Computed values

crystal; symmetry; theory; E_f [eV atom⁻¹]
Zr₃Cu₂Tl₂Se₈; C2/m; r2SCAN+rVV10; -1.14